Crystal, Space group, Case, Functional, Remark, Result
P2ScTi2Zr, I4mm, "B_{P} (next to 4 Sc, 4 Ti and 1 Zr), 1 out of 10", DFT (r2SCAN), -, substitution energy 3.1 eV
HgZn3S3Te, P3m1, "P substituting for S (next to 3 Hg and 1 Zn), 1 in 12", DFT-PBEsol, "doubtful: the moment doesn't fit the electron count, so bands are partly filled on this k-mesh", total spin moment ms of the cell 0.538 μB; maximum local spin moment 0.053 μB
YLuO3, R-3, "(10-11) surface, 9.3 Å film", DFT (r2SCAN), -, ionisation energy 4.9 eV
TaTi5, P-62m, "(10-10) surface, 4.3 Å thick film", DFT-PBEsol, -, mean density of states in a window of roughly ±0.2 eV centred on EF 2.258 states/eV per atom
K2FeRuO6, R3m, -, rSCAN, -, net spin moment 0.2 μ_B/atom
CaPd2Sc2, P4/mbm, "neutral H_{i}, 30-atom host supercell, chemical potentials taken from the elemental phases", WC, doubtful: it includes the strain energy of another functional's geometry, defect formation energy -0.8 eV
C2N3Nb4V, P3m1, -, DFT (r2SCAN), -, lattice constant a 2.959 Å; lattice parameter c 14.09 Å
Fe2O3, R-3c, "Ge substituting for Fe, 1 in 16", DFT-PBEsol, doubtful: the cell isn't fully relaxed, mean density of states in a window of roughly ±0.4 eV centred on EF 0.695 states/eV per atom; spin polarization near the Fermi level -76.51 %; total spin moment ms of the cell 14 μB; maximum local spin moment 0.930 μB
CuPt5, C2/m, "(110) surface, 10.7 Å thick film", optB88-vdW, -, electron work function 5.5 eV
Hf2SSe5Ta, Cm, -, DFT (LDA), doubtful: it includes the strain energy of another functional's geometry, E_f -1.2 eV per atom
Fe3NiTa2, R-3m, "Sn_{Ta}, 1 out of 8", DFT (r2SCAN), -, mean density of states in a window of roughly ±0.4 eV centred on EF 0.850 states/eV per atom; spin polarization near the Fermi level -14.52 %; total spin moment ms of the cell 16.33 μB; maximum local spin moment 1.887 μB
Ir2PdY4, R-3m, "Zr_{Y} (7-fold site), 1 out of 16", DFT (r2SCAN), -, substitution energy 0.3 eV
AgAlZr, P-6m2, "(11-20) surface, 6.7 Å thick film", DFT (r2SCAN), -, electron work function 4.2 eV
BaGe4Pd4, I4/m, -, DFT (r2SCAN), -, atomic volume 20 Å^3/atom
ScPdGa, P-62m, "(10-10) surface, 18.9 Å film", DFT (r2SCAN), -, mean NN distance 2.665 Å; geometric slab thickness excluding atomic radii 17.21 Å; shortest interatomic contact 2.586 Å
Ir2Si2U, P4/nmm, "(100) surface, 6.1 Å thick film", rVV10, not the ground state, net spin moment 0.4 μ_B/atom
Au4Ga3GeSr2, C222, "Zn_{Ga} (4-fold site), 1 out of 9", vdW-DF2, doubtful: it relaxed to a cell whose proportions differ from the given one's by over 8%, mean density of states in a window of roughly ±0.4 eV centred on EF 0.486 states/eV per atom
FePt5, P-62m, -, DFT (r2SCAN), -, lattice constant a 4.788 Å; lattice parameter c 4.524 Å; ρ_calc 19.06 g/cm3; mean NN distance 2.761 Å; shortest interatomic contact 2.758 Å
SiW, P4/nmm, -, MS2, -, mean density of states in a window of roughly ±0.2 eV centred on EF 0.234 states/eV per atom; average vF 4.801 10⁵ m/s
Pb7S3Se4, C2/m, "P_{S} (site 1 of 2), 1 out of 9", DFT-PBEsol, -, calculated energy separation between the highest filled and lowest empty states 0.000 eV
As2S2Sb4Se, C2/m, -, DFT-PBEsol, -, average bond length from Se to its 5 closest atoms 2.946 Å; average bond length from S to its 5 closest atoms 2.879 Å
CCoZr, P-62m, "neutral C_{i}, 27 atoms per supercell", PBEsol+DMFT, -, max. long-lived d moment (PM state) 0.642 μB; largest instantaneous d-electron local moment 1.530 μB
MoNi2Zn, -, "(110)-cut slab, ca. 7 Å thick, outermost molybdenum exchanged for titanium", DFT (LDA), -, mean density of states in a window of roughly ±0.2 eV centred on EF 0.818 states/eV per atom
D03 Fe3Ga, -, "As_{Fe} (next to 4 Fe and 4 Ga), 1 out of 24", DFT-PBEsol, -, substitution energy 1.2 eV
ZrTaCo2Ni2, Imm2, -, WC, doubtful: it includes the strain energy of another functional's geometry, E_f -0.3 eV per atom
AlV5, Cmmm, "(100) surface, 8.6 Å thick film", rev-vdW-DF2, doubtful: it includes the strain energy of another functional's geometry, γ_surf 2.6 J/m2
N5Nb3Ti2, C2/m, -, CHGNet 0.3.0 (machine-learned potential), -, atomic volume 10 Å^3/atom
CN4Nb3Ti2, P-6m2, "neutral N_{C}, 40 atoms per supercell", hybrid DFT (HSE06), -, mean density of states in a window of roughly ±0.4 eV centred on EF 0.305 states/eV per atom
Au9CuIn2, P4/mmm, "neutral V_{In}, 24-atom host supercell, chemical potentials taken from the elemental phases", r2SCAN+SOC, doubtful: it includes the strain energy of another functional's geometry, defect formation energy 0.8 eV
AsMnOZn, P4/nmm, "neutral V_{As}, 32 atoms per supercell", WC, doubtful, total spin moment ms of the cell 0.059 μB
AgMg3Zn8, P3m1, "neutral V_{Mg} (next to 3 Ag, 1 Mg and 12 Zn), 36 atoms per supercell", DFT-PBEsol, -, mean density of states in a window of roughly ±0.4 eV centred on EF 0.252 states/eV per atom
corundum-type Ti2O3, R-3c, "Pd substituting for Ti, 1 in 16", GFN1-xTB (tight binding), -, mean density of states in a window of roughly ±0.4 eV centred on EF 1.421 states/eV per atom